| formula | case | functional | remark | result |
|---|---|---|---|---|
| a shorted capacitor of wurtzite ZnO (0001) between NiAl(110) electrodes | 8 cation planes thick, CsCl-type NiAl strained to fit the film, abrupt single-domain model | PBEsol with a finer k-mesh on r2SCAN+rVV10 geometries | the same calculation in HSE06 missed its lab check; carriers spilled into the film in r2SCAN+rVV10, so barriers and fields reflect a pinned band edge, not the interface | electron barrier (interface that the polarization points away from) -0.98 eV; electron barrier (interface that the polarization points toward) -0.10 eV; hole barrier (interface that the polarization points away from) 1.69 eV; hole barrier (interface that the polarization points toward) 0.81 eV |
| a shorted capacitor of polar (Pca21) ZrO2 (001) between W(110) electrodes | 8 cation planes thick, bcc W strained to fit the film, abrupt single-domain model, polarization counted from cubic fluorite, with 1 O removed for each outermost cation at its top interface, polarized toward the top interface | LDA on r2SCAN+rVV10 geometries | the same calculation in HSE06 missed its lab check | electron barrier (interface that the polarization points away from) 1.12 eV; electron barrier (interface that the polarization points toward) 0.36 eV; hole barrier (interface that the polarization points away from) 2.70 eV; hole barrier (interface that the polarization points toward) 3.46 eV |
| a shorted capacitor of polar (Pca21) Hf0.5Zr0.5O2 (001) between Si-ended CoSi2(001) electrodes | 8 cation planes thick, ordered alloy, fluorite-type CoSi2 strained to fit the film, abrupt single-domain model, polarization counted from cubic fluorite, with 1/2 O removed for each outermost cation at its top interface, polarized away from the top interface | HSE06 band edges on the r2SCAN+rVV10 line-up | this method missed its lab check; the electrode is strained by up to 5.1% | electron barrier (interface that the polarization points away from) 2.19 eV; electron barrier (interface that the polarization points toward) 2.02 eV; hole barrier (interface that the polarization points away from) 3.57 eV; hole barrier (interface that the polarization points toward) 3.74 eV |
| shorted FeCAP made of (001)-oriented Pca21 Hf₀.₅Zr₀.₅O₂ and (111)-oriented, tantalum-terminated TaN electrodes | 8 cation planes thick, ordered alloy, rock-salt TaN strained to fit the film, abrupt single-domain model, polarization counted from cubic fluorite, with 1/2 O removed and 1/2 F added for each outermost cation at its top interface, polarized away from the top interface | PBEsol with a finer k-mesh on r2SCAN+rVV10 geometries | the same calculation in HSE06 missed its lab check | electron barrier (interface that the polarization points away from) 0.98 eV; electron barrier (interface that the polarization points toward) 1.51 eV; hole barrier (interface that the polarization points away from) 3.08 eV; hole barrier (interface that the polarization points toward) 2.55 eV |
| parallel-plate capacitor of wurtzite-type Zn₀.₆₇Mg₀.₃₃O(0001) with both Ta(110) plates grounded | 8 cation planes, ordered, zigzag minority-cation chains, bcc Ta matched to film, single domain | r2SCAN+rVV10 | the same calculation in HSE06 missed its lab check; an interface reacted; carriers spilled into the film in r2SCAN+rVV10, so barriers and fields reflect a pinned band edge, not the interface | electron barrier (interface that the polarization points away from) -0.41 eV; electron barrier (interface that the polarization points toward) -0.30 eV; hole barrier (interface that the polarization points away from) 2.56 eV; hole barrier (interface that the polarization points toward) 2.45 eV |
| polar Pca2_1 HfO₂(001) slab between the (110) faces of two tungsten electrodes shorted together | 8 cation planes thick, bcc W strained to fit the film, abrupt single-domain model, polarization counted from cubic fluorite, with 1/2 O removed for each outermost cation at its top interface, polarized away from the top interface | LDA on r2SCAN+rVV10 geometries | the same calculation in HSE06 missed its lab check | electron barrier (interface that the polarization points away from) 1.49 eV; electron barrier (interface that the polarization points toward) 2.00 eV; hole barrier (interface that the polarization points away from) 2.83 eV; hole barrier (interface that the polarization points toward) 2.33 eV |
| short-circuited VN(111)/GaN(0001)/VN(111) capacitor with a wurtzite film and N-terminated electrodes | 8 cation layers, mismatch taken up by straining the rock-salt VN, abrupt interfaces, no domain walls | r2SCAN+rVV10 | the same calculation in HSE06 missed its lab check; an electrode reconstructed; sensitive to spin; in GaN, electron barriers came out too high and hole barriers too low | electron barrier (interface that the polarization points away from) 0.81 eV; electron barrier (interface that the polarization points toward) 1.14 eV; hole barrier (interface that the polarization points away from) 1.51 eV; hole barrier (interface that the polarization points toward) 1.19 eV |
| Pca2_1 Hf₀.₅Zr₀.₅O₂(111) ferroelectric capacitor with Ir(111) electrodes under short-circuit boundary conditions | 6 cation planes thick, ordered alloy, fcc Ir strained to fit the film, abrupt single-domain model, polarization counted from cubic fluorite, with 1 O added for each outermost cation at its top interface, polarized away from the top interface | RPBE on r2SCAN+rVV10 geometries | the same calculation in HSE06 missed its lab check | electron barrier (interface that the polarization points away from) 2.91 eV; electron barrier (interface that the polarization points toward) 2.10 eV; hole barrier (interface that the polarization points away from) 1.15 eV; hole barrier (interface that the polarization points toward) 1.96 eV |
| shorted FeCAP made of (001)-oriented Pca21 ZrO₂ and (111)-oriented, titanium-terminated TiN electrodes | 8 cation planes thick, rock-salt TiN strained to fit the film, abrupt single-domain model, polarization counted from cubic fluorite, with 1/2 O removed and 1/2 F added for each outermost cation at its top interface, polarized away from the top interface | spin-polarized r2SCAN+rVV10 on geometries relaxed without spin | the same calculation in HSE06 missed its lab check; a band edge is near the Fermi level in r2SCAN+rVV10, so carriers may spill into the film; electrons in the film probably pin an interface's barrier | electron barrier (interface that the polarization points away from) 0.77 eV; electron barrier (interface that the polarization points toward) 0.24 eV; hole barrier (interface that the polarization points away from) 3.67 eV; hole barrier (interface that the polarization points toward) 4.19 eV |
| polar Pca2_1 ZrO₂(111) slab between the (0001) faces of two ruthenium electrodes shorted together | 6 cation planes thick, hcp Ru strained to fit the film, abrupt single-domain model, polarization counted from cubic fluorite, with 1/2 N added for each outermost cation at its top interface, polarized away from the top interface | HSE06 band edges on the r2SCAN+rVV10 line-up | this method missed its lab check | electron barrier (interface that the polarization points away from) 2.32 eV; electron barrier (interface that the polarization points toward) 2.29 eV; hole barrier (interface that the polarization points away from) 3.20 eV; hole barrier (interface that the polarization points toward) 3.23 eV |
| shorted FeCAP made of (001)-oriented Pca21 Hf₀.₅Zr₀.₅O₂ and (111)-oriented, nitrogen-terminated ZrN electrodes | 8 cation layers, ordered alloy, rock-salt ZrN strained to match the film, abrupt interfaces, single domain, polarization referenced to cubic fluorite | LDA on r2SCAN+rVV10 geometries | the same calculation in HSE06 missed its lab check; the electrode is strained by up to 6.7%; an electrode reconstructed | electron barrier (interface that the polarization points away from) 0.55 eV; electron barrier (interface that the polarization points toward) 1.04 eV; hole barrier (interface that the polarization points away from) 3.46 eV; hole barrier (interface that the polarization points toward) 2.98 eV |
| shorted capacitor of tetragonal (P42/nmc) HfO2 (100) between O-ended RuO2(100) electrodes | 8 cation planes thick, clamped to the polar phase's lattice, pseudocubic indices, fourfold axis in the plane along the polar phase's long axis, rutile RuO2 strained to fit the film, abrupt single-domain model | PBEsol with a finer k-mesh on r2SCAN+rVV10 geometries | the same calculation in HSE06 missed its lab check; the film's middle turned polar; an electrode reconstructed | electron barrier (mean of both interfaces) 2.63 eV; hole barrier (mean of both interfaces) 1.71 eV |
| shorted MIM structure with VN(001) plates and a (001)-oriented P4mm KNbO₃ insulator | 17 cation planes thick, ending in KO, rock-salt VN strained to fit the film, started as one domain, polarity named as it started | HSE06 band edges on the r2SCAN+rVV10 line-up | this method missed its lab check; the film split into two opposed domains, so its polarization and field are only means; carriers spilled into the film in r2SCAN+rVV10, so barriers and fields reflect a pinned band edge, not the interface; rough, as the potential in the film isn't linear | electron barrier (interface that the polarization points away from) -0.29 eV; electron barrier (interface that the polarization points toward) -0.31 eV; hole barrier (interface that the polarization points away from) 3.16 eV; hole barrier (interface that the polarization points toward) 3.18 eV |
| Pca2_1 Hf₀.₅Zr₀.₅O₂(111) ferroelectric capacitor with Pt(111) electrodes under short-circuit boundary conditions | 6 cation planes thick, ordered alloy, fcc Pt strained to fit the film, abrupt single-domain model, polarization counted from cubic fluorite, with Y in place of all the outermost cations and 1/2 O removed for each outermost cation at its top interface, polarized away from the top interface | RPBE on r2SCAN+rVV10 geometries | the same calculation in HSE06 missed its lab check | electron barrier (interface that the polarization points away from) 3.09 eV; electron barrier (interface that the polarization points toward) 2.18 eV; hole barrier (interface that the polarization points away from) 1.03 eV; hole barrier (interface that the polarization points toward) 1.93 eV |
| a shorted capacitor of polar (Pca21) Hf0.5Zr0.5O2 (001) between RuAl(110) electrodes | 8 cation planes thick, ordered alloy, CsCl-type RuAl strained to fit the film, abrupt single-domain model, polarization counted from cubic fluorite, with 1/2 N added for each outermost cation at its top interface, polarized away from the top interface | TASK on r2SCAN+rVV10 geometries | the same calculation in HSE06 missed its lab check | electron barrier (interface that the polarization points away from) 2.10 eV; electron barrier (interface that the polarization points toward) 2.03 eV; hole barrier (interface that the polarization points away from) 3.25 eV; hole barrier (interface that the polarization points toward) 3.32 eV |
| a shorted capacitor of wurtzite Al0.67Sc0.33N (0001) on Mo(110) and under Al(111) | 8 cation planes thick, ordered alloy with zigzag chains of the rarer cation, bcc Mo and fcc Al strained to fit the film, abrupt single-domain model, polarized toward the top interface | PBEsol on r2SCAN+rVV10 geometries | the same calculation in HSE06 missed its lab check | electron barrier (interface that the polarization points away from) 0.78 eV; electron barrier (interface that the polarization points toward) 0.83 eV; hole barrier (interface that the polarization points away from) 2.03 eV; hole barrier (interface that the polarization points toward) 1.99 eV |
| a shorted capacitor of tetragonal (P4mm) BaTiO3 (001) between Pt(001) electrodes | 17 cation planes thick, ending in BaO, fcc Pt strained to fit the film, abrupt single-domain model, with Sr in place of all the outermost cations at its top interface, polarized toward the top interface | PBEsol on r2SCAN+rVV10 geometries | the same calculation in HSE06 missed its lab check | electron barrier (interface that the polarization points away from) 0.54 eV; electron barrier (interface that the polarization points toward) 0.42 eV; hole barrier (interface that the polarization points away from) 1.28 eV; hole barrier (interface that the polarization points toward) 1.40 eV |
| short-circuited capacitor of (100)-oriented tetragonal HfO₂ (space group P42/nmc) with (110)-oriented iridium electrodes | 8-cation-layer film on the polar-phase lattice, indexed pseudocubically, 4-fold axis in the plane parallel to the polar phase's long axis, fcc Ir coherently strained to the film, sharp interfaces, monodomain | PBEsol on r2SCAN+rVV10 geometries | the same calculation in HSE06 missed its lab check | electron barrier (mean of both interfaces) 1.88 eV; hole barrier (mean of both interfaces) 2.60 eV |
| a shorted capacitor of wurtzite Al0.67Sc0.33N (0001) between N-ended TiN(111) electrodes | 8 cation planes thick, ordered alloy with zigzag chains of the rarer cation, rock-salt TiN strained to fit the film, abrupt single-domain model | self-consistent HSE06 on r2SCAN+rVV10 geometries | the same calculation in HSE06 missed its lab check; the electrode is strained by up to 5.6%; a hybrid is unreliable in the metal | electron barrier (interface that the polarization points away from) 3.12 eV; electron barrier (interface that the polarization points toward) 3.06 eV; hole barrier (interface that the polarization points away from) 1.07 eV; hole barrier (interface that the polarization points toward) 1.13 eV |
| a shorted capacitor of polar (Pca21) Hf0.5Zr0.5O2 (001) between N-ended TiN(111) electrodes | 8 cation planes thick, ordered alloy, rock-salt TiN strained to fit the film, abrupt single-domain model, polarization counted from cubic fluorite, with 1 O removed for each outermost cation at its top interface, polarized toward the top interface | HSE06 band edges on the r2SCAN+rVV10 line-up | this method missed its lab check; an electrode reconstructed | electron barrier (interface that the polarization points away from) 1.87 eV; electron barrier (interface that the polarization points toward) 0.98 eV; hole barrier (interface that the polarization points away from) 3.85 eV; hole barrier (interface that the polarization points toward) 4.74 eV |
| a shorted capacitor of wurtzite Al0.67Sc0.33N (0001) between Ru(0001) electrodes | 8 cation planes thick, ordered alloy with zigzag chains of the rarer cation, hcp Ru strained to fit the film, abrupt single-domain model, with 1/3 N added for each outermost cation at its top interface, polarized toward the top interface | RPBE on r2SCAN+rVV10 geometries | the same calculation in HSE06 missed its lab check | electron barrier (interface that the polarization points away from) 1.22 eV; electron barrier (interface that the polarization points toward) 1.70 eV; hole barrier (interface that the polarization points away from) 1.76 eV; hole barrier (interface that the polarization points toward) 1.28 eV |
| a shorted capacitor of wurtzite Al0.67Sc0.33N (0001) between Mo(110) electrodes | 8 cation planes thick, ordered alloy with zigzag chains of the rarer cation, bcc Mo strained to fit the film, abrupt single-domain model, with 1 N removed and 1 O added for each outermost cation at its top interface, polarized away from the top interface | RPBE on r2SCAN+rVV10 geometries | the same calculation in HSE06 missed its lab check | electron barrier (interface that the polarization points away from) 0.87 eV; electron barrier (interface that the polarization points toward) 1.30 eV; hole barrier (interface that the polarization points away from) 2.19 eV; hole barrier (interface that the polarization points toward) 1.76 eV |
| polar Pca2_1 Hf₀.₅Zr₀.₅O₂(111) slab between the (0001) faces of two ruthenium electrodes shorted together | 6 cation planes thick, ordered alloy, hcp Ru strained to fit the film, abrupt single-domain model, polarization counted from cubic fluorite, with Zn in place of all the outermost cations and 1 O removed for each outermost cation at its top interface, polarized toward the top interface | LDA on r2SCAN+rVV10 geometries | the same calculation in HSE06 missed its lab check | electron barrier (interface that the polarization points away from) 1.54 eV; electron barrier (interface that the polarization points toward) 2.24 eV; hole barrier (interface that the polarization points away from) 2.42 eV; hole barrier (interface that the polarization points toward) 1.72 eV |